Task: estimate the ωB97M-V//ωB97X-D3(BJ) result for gaseous Ru(OH) (name: hydroxoruthenium).
Answer: Ru 4d contribution to the hole orbital after ionisation without geometry relaxation 90 % and r.m.s. radius of the orbital that loses an electron on vertical ionisation 1.2 Å

Q: What does ωB97M-V//ωB97X-D3(BJ) give for gaseous Ru(allyl)I(CO) (name: (allyl)(carbonyl)iodoruthenium)?
A: The Ru 4d contribution to the hole orbital after ionisation without geometry relaxation is 74 %, the I 5p contribution to the hole orbital after ionisation without geometry relaxation is 12 %, the C 2p contribution to the hole orbital after ionisation without geometry relaxation is 6 %, the Ru 5s contribution to the hole orbital after ionisation without geometry relaxation is 5 % and the r.m.s. radius of the orbital that loses an electron on vertical ionisation is 1.5 Å.

Task: estimate the ωB97M-V//ωB97X-D3(BJ) result for gaseous RuCp(allyl)(CO) (name: (allyl)(carbonyl)(cyclopentadienyl)ruthenium).
Answer: Ru 4d contribution to the hole orbital after ionisation without geometry relaxation 83 %, C 2p contribution to the hole orbital after ionisation without geometry relaxation 11 % and r.m.s. radius of the orbital that loses an electron on vertical ionisation 1.3 Å

Q: What does ωB97M-V//ωB97X-D3(BJ) give for gaseous RuO2F (name: fluorodioxoruthenium)?
A: The Ru 4d contribution to the hole orbital after ionisation without geometry relaxation is 63 %, the O 2p contribution to the hole orbital after ionisation without geometry relaxation is 20 %, the Ru 5s contribution to the hole orbital after ionisation without geometry relaxation is 11 %, the F 2p contribution to the hole orbital after ionisation without geometry relaxation is 4 % and the r.m.s. radius of the orbital that loses an electron on vertical ionisation is 1.3 Å.

Task: estimate the ωB97M-V//ωB97X-D3(BJ) result for gaseous Ru(CO)4(NMe3) (name: tetracarbonyl(trimethylamine)ruthenium).
Answer: Ru 4d contribution to the hole orbital after ionisation without geometry relaxation 51 %, C 2p contribution to the hole orbital after ionisation without geometry relaxation 20 %, O 2p contribution to the hole orbital after ionisation without geometry relaxation 14 %, C 2s contribution to the hole orbital after ionisation without geometry relaxation 10 %, vacated-MO fraction outside the free atoms' occupied AO shells (vertical ionization) 5 % and r.m.s. radius of the orbital that loses an electron on vertical ionisation 1.8 Å

Task: estimate the ωB97M-V//ωB97X-D3(BJ) result for gaseous RuCpEt(CO) (name: carbonyl(cyclopentadienyl)(ethyl)ruthenium).
Answer: Ru 4d contribution to the hole orbital after ionisation without geometry relaxation 77 %, C 2p contribution to the hole orbital after ionisation without geometry relaxation 14 % and r.m.s. radius of the orbital that loses an electron on vertical ionisation 1.4 Å

Q: What does ωB97M-V//ωB97X-D3(BJ) give for gaseous RuH(CO)2 (name: dicarbonylhydridoruthenium)?
A: The Ru 4d contribution to the hole orbital after ionisation without geometry relaxation is 99 % and the r.m.s. radius of the orbital that loses an electron on vertical ionisation is 1.1 Å.

Q: What does ωB97M-V//ωB97X-D3(BJ) give for gaseous RuO2I (name: iododioxoruthenium)?
A: The Ru 4d contribution to the hole orbital after ionisation without geometry relaxation is 66 %, the O 2p contribution to the hole orbital after ionisation without geometry relaxation is 19 %, the Ru 5s contribution to the hole orbital after ionisation without geometry relaxation is 9 %, the I 5p contribution to the hole orbital after ionisation without geometry relaxation is 4 % and the r.m.s. radius of the orbital that loses an electron on vertical ionisation is 1.3 Å.